DFT-r2SCAN gives Ti5AlGe3 (P63/mcm) a V_zz at the Ge nucleus of -5.95 ×10²¹ V/m², an EFG asymmetry parameter η at the Ge site of 0.61, a size of the Ge NMR quadrupolar coupling C_Q of 28.2 MHz, a highest NQR transition frequency for Ge of 4.55 MHz, a V_zz at the Al nucleus of -0.46 ×10²¹ V/m² and an EFG asymmetry parameter η at the Al site of 0.00. r²SCAN+rVV10 gives Rb2BeSe2 (Ibam) a V_zz at the Rb nucleus of -3.09 ×10²¹ V/m², an EFG asymmetry parameter η at the Rb site of 0.43, a size of the Rb NMR quadrupolar coupling C_Q of 9.96 MHz, a highest NQR transition frequency for Rb of 5.13 MHz, a V_zz at the Be nucleus of -0.057 ×10²¹ V/m² and an EFG asymmetry parameter η at the Be site of 0.87. r²SCAN+rVV10 predicts that C6H4Cl2N2NiS (Pmma) has a V_zz at the Ni nucleus of -3.37 ×10²¹ V/m², an EFG asymmetry parameter η at the Ni site of 0.06, a size of the Ni NMR quadrupolar coupling C_Q of 13.2 MHz, a highest NQR transition frequency for Ni of 6.60 MHz, a V_zz at the N nucleus of -4.92 ×10²¹ V/m² and an EFG asymmetry parameter η at the N site of 0.79. r²SCAN+U predicts that PbNiPuO6 (P-31c) has a V_zz at the O nucleus of 7.42 ×10²¹ V/m², an EFG asymmetry parameter η at the O site of 0.92, a size of the O NMR quadrupolar coupling C_Q of 4.59 MHz and a highest NQR transition frequency for O of 1.23 MHz. r²SCAN+U+rVV10 gives Fe(AsF3)2(AsF6)2 (P2_1/c) a V_zz at the Fe nucleus of 20.5 ×10²¹ V/m² and an EFG asymmetry parameter η at the Fe site of 0.09. r²SCAN+rVV10 predicts that TmAgTe2 (P-42_1m) has a V_zz at the Ag nucleus of 4.48 ×10²¹ V/m², an EFG asymmetry parameter η at the Ag site of 0.00, a V_zz at the Te nucleus of 11.2 ×10²¹ V/m² and an EFG asymmetry parameter η at the Te site of 0.93. r²SCAN+rVV10 gives Rb2CuAuI6 (C2/m) a V_zz at the Rb nucleus of -1.06 ×10²¹ V/m², an EFG asymmetry parameter η at the Rb site of 0.41, a size of the Rb NMR quadrupolar coupling C_Q of 3.41 MHz, a highest NQR transition frequency for Rb of 1.75 MHz, a V_zz at the Cu nucleus of -5.86 ×10²¹ V/m² and an EFG asymmetry parameter η at the Cu site of 0.23. DFT-r2SCAN predicts that Mn5FeRh6 (Immm) has a V_zz at the Fe nucleus of -0.94 ×10²¹ V/m² and an EFG asymmetry parameter η at the Fe site of 0.57.